Ru6NiAl7 in R-3, Si-for-Al substitution (next to 1 Ni and 7 Ru), site fraction 1/14
functional: PBEsol
density of electronic states g(E) within roughly 0.4 eV on either side of the Fermi level: 0.638 states/eV per atom

Au5In8Sb2 in Cm, neutral In vacancy defect (site 3 of 8), 45-atom host supercell
functional: r²SCAN
largest displacement magnitude among host-lattice atoms: 0.187 Å

Mn3Ir3Co3PbSi2 in Imm2
functional: PBEsol
density of electronic states g(E) within roughly 0.4 eV on either side of the Fermi level: 0.722 states/eV per atom
spin polarization near the Fermi level: 31.26 %
Hill shear modulus: 73.20 GPa
polycrystalline Young's modulus (Hill): 197.5 GPa
highest spin magnetic moment among all atomic sites: 3.181 μ_B
VRH Poisson's ratio: 0.349

delafossite CuGaO2 in R-3m, Cr substituting for Cu, 25% Cr
functional: PBEsol+SOC
net spin magnetic moment per cell: 4.982 μ_B
highest spin magnetic moment among all atomic sites: 3.841 μ_B
largest orbital moment magnitude on any atom: 0.008 μ_B